{"compound": "SiO2 on Si(001) (model 3)", "system": "Si atom (bonded to 1 H at 1.45 Å, 2 O at 1.64 to 1.65 Å and 1 Si at 2.30 Å; bonded to the added H; 0.5 Å into the amorphous SiO2 from the interface) at a regular Si-Si bond with added 2 H (charge 0; 0.6 Å into the Si from the interface) in a stack", "method": "HSE", "remark": "one small model of the interface; atoms move off their sites; a lower structure may be missing", "silicon partial atomic charge (IAO scheme, ground state) [e]": 1.17}